Simulation summary

According to r2SCAN + SOC, Li2LaNpO6 (R-3) has a valence-band spin-splitting energy of 0.00 meV, a VB spin-splitting coefficient α of 0.00 eV Å, a spin splitting ΔCB of 0.00 meV and a spin-splitting parameter α of the conduction band of 0.00 eV Å.

According to r2SCAN + SOC, SnCdCa2Br8 (P2/m) has a valence-band spin-splitting energy of 0.00 meV, a VB spin-splitting coefficient α of 0.00 eV Å, a spin splitting ΔCB of 0.00 meV and a spin-splitting parameter α of the conduction band of 0.00 eV Å.

According to r2SCAN + SOC, GaAg2BS4 (I-4) has a valence-band spin-splitting energy of 20 meV and a spin splitting ΔCB of 0.00 meV.

According to r2SCAN + SOC, CaHF13As2 (P21/c) has a valence-band spin-splitting energy of 0.00 meV, a VB spin-splitting coefficient α of 0.00 eV Å, a spin splitting ΔCB of 0.00 meV and a spin-splitting parameter α of the conduction band of 0.00 eV Å.

At the r2SCAN + SOC level, C13H9ClCu2N4 (P-1) shows a valence-band spin-splitting energy of 0.00 meV, a VB spin-splitting coefficient α of 0.00 eV Å, a spin splitting ΔCB of 0.00 meV and a spin-splitting parameter α of the conduction band of 0.00 eV Å.

According to r2SCAN + SOC, CuBiFr2Br6 (Fm-3m) has a valence-band spin-splitting energy of 0.00 meV, a VB spin-splitting coefficient α of 0.00 eV Å, a spin splitting ΔCB of 0.00 meV and a spin-splitting parameter α of the conduction band of 0.00 eV Å.

According to r2SCAN + SOC, ReCs5O6 (C2/m) has a valence-band spin-splitting energy of 0.00 meV, a VB spin-splitting coefficient α of 0.00 eV Å, a spin splitting ΔCB of 0.00 meV and a spin-splitting parameter α of the conduction band of 0.00 eV Å.

At the r2SCAN + SOC level, ZnSi23 (Pm-3n) shows a valence-band spin-splitting energy of 0.00 meV, a VB spin-splitting coefficient α of 0.00 eV Å, a spin splitting ΔCB of 0.00 meV and a spin-splitting parameter α of the conduction band of 0.00 eV Å.

According to r2SCAN + SOC, C16H12BClN2 (P21) has a valence-band spin-splitting energy of 0.00 meV and a spin splitting ΔCB of 0.00 meV.

According to r2SCAN + SOC, CsAcPtO3 (C2/m) has a valence-band spin-splitting energy of 0.00 meV, a VB spin-splitting coefficient α of 0.00 eV Å, a spin splitting ΔCB of 0.00 meV and a spin-splitting parameter α of the conduction band of 0.00 eV Å.

According to r2SCAN + SOC, AgAuBr2Cl2 (C2/c) has a valence-band spin-splitting energy of 0.00 meV, a VB spin-splitting coefficient α of 0.00 eV Å, a spin splitting ΔCB of 0.00 meV and a spin-splitting parameter α of the conduction band of 0.00 eV Å.

According to r2SCAN + SOC, BiICl4 (C2/c) has a valence-band spin-splitting energy of 0.00 meV, a VB spin-splitting coefficient α of 0.00 eV Å, a spin splitting ΔCB of 0.00 meV and a spin-splitting parameter α of the conduction band of 0.00 eV Å.

At the r2SCAN + SOC level, ScTlFr2F6 (Fm-3m) shows a valence-band spin-splitting energy of 0.00 meV, a VB spin-splitting coefficient α of 0.00 eV Å, a spin splitting ΔCB of 0.00 meV and a spin-splitting parameter α of the conduction band of 0.00 eV Å.

At the r2SCAN + SOC level, Sr2SF2 (P-3m1) shows a valence-band spin-splitting energy of 0.00 meV, a VB spin-splitting coefficient α of 0.00 eV Å, a spin splitting ΔCB of 0.00 meV and a spin-splitting parameter α of the conduction band of 0.00 eV Å.

According to r2SCAN + SOC, KTaP2O6(P2O7) (P212121) has a valence-band spin-splitting energy of 2 meV, a spin splitting ΔCB of 40 meV and a spin-splitting parameter α of the conduction band of 0.22 eV Å.

According to r2SCAN + SOC, MgCa2Sb2 (P21/c) has a valence-band spin-splitting energy of 0.00 meV, a VB spin-splitting coefficient α of 0.00 eV Å, a spin splitting ΔCB of 0.00 meV and a spin-splitting parameter α of the conduction band of 0.00 eV Å.

At the r2SCAN + SOC level, CuP10 (P-1) shows a valence-band spin-splitting energy of 0.00 meV, a VB spin-splitting coefficient α of 0.00 eV Å, a spin splitting ΔCB of 0.00 meV and a spin-splitting parameter α of the conduction band of 0.00 eV Å.

At the r2SCAN + SOC level, C6H10S (C2/c) shows a valence-band spin-splitting energy of 0.00 meV, a VB spin-splitting coefficient α of 0.00 eV Å, a spin splitting ΔCB of 0.00 meV and a spin-splitting parameter α of the conduction band of 0.00 eV Å.

At the r2SCAN + SOC level, Sr2P2S6·10H2O (P-1) shows a valence-band spin-splitting energy of 0.00 meV, a VB spin-splitting coefficient α of 0.00 eV Å, a spin splitting ΔCB of 0.00 meV and a spin-splitting parameter α of the conduction band of 0.00 eV Å.

At the r2SCAN + SOC level, Ra3Sc2O5F2 (I4/mmm) shows a valence-band spin-splitting energy of 0.00 meV, a VB spin-splitting coefficient α of 0.00 eV Å, a spin splitting ΔCB of 0.00 meV and a spin-splitting parameter α of the conduction band of 0.00 eV Å.

According to r2SCAN + SOC, BaZnO2 (Cmcm) has a valence-band spin-splitting energy of 0.00 meV, a VB spin-splitting coefficient α of 0.00 eV Å, a spin splitting ΔCB of 0.00 meV and a spin-splitting parameter α of the conduction band of 0.00 eV Å.

At the r2SCAN + SOC level, SbHCl6 (P-1) shows a valence-band spin-splitting energy of 0.00 meV, a VB spin-splitting coefficient α of 0.00 eV Å, a spin splitting ΔCB of 0.00 meV and a spin-splitting parameter α of the conduction band of 0.00 eV Å.

At the r2SCAN + SOC level, Rb2SbO6H5 (P-1) shows a valence-band spin-splitting energy of 0.00 meV, a VB spin-splitting coefficient α of 0.00 eV Å, a spin splitting ΔCB of 0.00 meV and a spin-splitting parameter α of the conduction band of 0.00 eV Å.

At the r2SCAN + SOC level, C12H14O6 (C2221) shows a valence-band spin-splitting energy of 0.00 meV and a spin splitting ΔCB of 1 meV.

According to r2SCAN + SOC, TlRb3Cl6 (P21/c) has a valence-band spin-splitting energy of 0.00 meV, a VB spin-splitting coefficient α of 0.00 eV Å, a spin splitting ΔCB of 0.00 meV and a spin-splitting parameter α of the conduction band of 0.00 eV Å.

According to r2SCAN + SOC, AuBr2 (P-1) has a valence-band spin-splitting energy of 0.00 meV, a VB spin-splitting coefficient α of 0.00 eV Å, a spin splitting ΔCB of 0.00 meV and a spin-splitting parameter α of the conduction band of 0.00 eV Å.

At the r2SCAN + SOC level, PdSiSeS2 (C2/m) shows a valence-band spin-splitting energy of 0.00 meV, a VB spin-splitting coefficient α of 0.00 eV Å, a spin splitting ΔCB of 0.00 meV and a spin-splitting parameter α of the conduction band of 0.00 eV Å.

According to r2SCAN + SOC, ScNaCl4 (Pbcn) has a valence-band spin-splitting energy of 0.00 meV, a VB spin-splitting coefficient α of 0.00 eV Å, a spin splitting ΔCB of 0.00 meV and a spin-splitting parameter α of the conduction band of 0.00 eV Å.

At the r2SCAN + SOC level, Sr6N2Te3 (R-3c) shows a valence-band spin-splitting energy of 0.00 meV, a VB spin-splitting coefficient α of 0.00 eV Å, a spin splitting ΔCB of 0.00 meV and a spin-splitting parameter α of the conduction band of 0.00 eV Å.

According to r2SCAN + SOC, C4H9NO2S (P-1) has a valence-band spin-splitting energy of 0.00 meV, a VB spin-splitting coefficient α of 0.00 eV Å, a spin splitting ΔCB of 0.00 meV and a spin-splitting parameter α of the conduction band of 0.00 eV Å.

According to r2SCAN + SOC, C12H12N2O5SZn (P-1) has a valence-band spin-splitting energy of 0.00 meV, a VB spin-splitting coefficient α of 0.00 eV Å, a spin splitting ΔCB of 0.00 meV and a spin-splitting parameter α of the conduction band of 0.00 eV Å.

At the r2SCAN + SOC level, ScPbKBr6 (P-31c) shows a valence-band spin-splitting energy of 0.00 meV, a VB spin-splitting coefficient α of 0.00 eV Å, a spin splitting ΔCB of 0.00 meV and a spin-splitting parameter α of the conduction band of 0.00 eV Å.